First-principles data

Within r²SCAN+SOC, the nickel tin silicide Ni$_{10}$SnSi (space group C2/m) is found to have a density of states within about 0.4 eV of the Fermi level of 0.900 states/eV per atom, a largest spin moment on one atom of 0.445 μB and a largest orbital moment on one atom, in size of 0.027 μB.
Within DFT (r2SCAN), reidite (ZrSiO$_4$) (at 10 GPa) is found to have a lowest optical phonon at the zone centre (negative if imaginary) of 211.0 cm⁻¹, a mean electronic relative permittivity of 4.201, a long-wavelength refractive index (mean over directions) of 2.050 and a birefringence (extraordinary less ordinary index) of -0.004. Experimentally, ZrSiO4 (zircon, I41/amd) at ambient pressure has an electronic permittivity of 3.84 (at optical frequencies, approximate), a refractive index of 1.923 (at 589 nm, approximate) and a size of the birefringence of 0.055 (at 589 nm).
Within hybrid DFT (HSE06), the calcium gold silicide Ca$_2$Au$_3$Si (space group Pmm2) is found to have a volume of 22.0 Å³ per atom.
ZrSn2S3Se3 (space group P3m1) (-1% biaxial strain in the (0001) plane) was studied in PET-OMat-S+D3(BJ) (machine-learned potential) (remark: without LO-TO splitting), where its highest zone-center phonon equals 331 cm⁻¹.
Within hybrid DFT (HSE06), PtNi$_2$Zn intermetallic (space group I$\bar{4}$m2) is found to have a formation energy of -0.38 eV per atom.
SiSn (space group Pmm2) was studied in DFT (PBEsol), where its computed band gap equals 0.27 eV.
the tantalum germanide Ta$_2$Ge (space group I4/mmm) was studied in r²SCAN+SOC, where its formation energy equals -0.19 eV per atom.
Within optB88-vdW, V$_2$NAs (space group P6$_3$/mmc) is found to have a volume of 12.0 Å³ per atom.
KNa$_2$POS$_3$ (space group Cm) was studied in DFT (r2SCAN), where its lowest optical phonon at the zone centre (negative if imaginary) equals 80.01 cm⁻¹, its mean electronic relative permittivity equals 3.207 and its long-wavelength refractive index (mean over directions) equals 1.791.
Within DFT (PBEsol), Sc5GaN6 (space group Pmmm) (remark: without LO-TO splitting) is found to have a highest zone-center phonon of 661 cm⁻¹.
the hafnium zirconium oxide Hf$_5$Zr$_3$O$_4$ (space group Cm) was studied in DFT (r2SCAN), where its mean distance from Zr to its 3 nearest neighbours equals 2.288 Å and its mean distance from Hf to its 3 nearest neighbours equals 2.273 Å.
In$_2$Al$_5$As$_4$P$_3$ (space group R3m) (+0.5% biaxial strain in the (0001) plane) was studied in PBE0+SOC, where its computed smallest direct gap equals 2.459 eV.
Within r²SCAN+rVV10, CoAg$_5$ intermetallic (space group P4/mmm) is found to have a volume of 16.0 Å³ per atom.
Within SevenNet-l3i5 (machine-learned potential), PbSnO3 (space group Pnma) (remark: without LO-TO splitting) is found to have a highest zone-center phonon of 642 cm⁻¹.
Within r²SCAN+SOC, TiAlSi (space group P-62m) (remark: doubtful: it includes the strain energy of another functional's geometry) is found to have a formation energy of -0.45 eV per atom.
Y$_3$Co$_2$Ga intermetallic (space group P4/mmm) (-2.25% biaxial strain in the (001) plane, other dimensions held) was studied in DFT (PBEsol), where its density of states within about 0.2 eV of the Fermi level equals 0.552 states/eV per atom, its spin polarisation near the Fermi level equals 10.64 %, its largest spin moment on one atom equals 0.630 μB and its mean in-plane stress, positive in tension equals -4.809 GPa.
the calcium zinc phosphide CaZnP (space group C2/m) (+2% uniaxial strain along [010]) was studied in DFT-LDA, where its energy relative to the unstrained cell equals 1.732 meV/atom and its uniaxial stress, positive in tension equals 1.429 GPa.
BaZn2Sb (space group P4mm) was studied in DFT (PBEsol), where its resistivity times mean free path, ρλ (in the basal plane) equals 27.50 10⁻¹⁶ Ω m² and its resistivity times mean free path, ρλ (along c) equals 17.62 10⁻¹⁶ Ω m².
Within hybrid DFT (HSE06), the lanthanum zinc germanide LaZnGe$_3$ (space group I$\bar{4}$m2) is found to have a formation energy of -0.30 eV per atom.
Within DFT (r2SCAN), Li$_2$YScSeS$_3$ (space group Pm) is found to have a static dielectric constant of 20.0.
ZrGaInAl intermetallic (space group Pmmm) was studied in r²SCAN+SOC, where its computed band gap equals 0.00 eV.
the lithium sodium hafnium telluride Li$_2$Na$_2$HfTe$_4$ (space group C222) was studied in PET-OMat-S (machine-learned potential) (remark: without LO-TO splitting), where its highest zone-center phonon equals 460 cm⁻¹.
BaBi2O4 (space group Cmcm) was studied in HSE12s, where its computed smallest direct gap equals 2.255 eV and its hole mass (harmonic mean over directions) equals 1.126 m_e.
Within PET-OMAD-S (machine-learned potential), Ga$_4$PSb$_3$ (space group Amm2) is found to have a mean lattice thermal conductivity at 300 K of 13.59 W/(m K) and a mean lattice thermal conductivity at 300 K with a single isotope of each element of 13.82 W/(m K).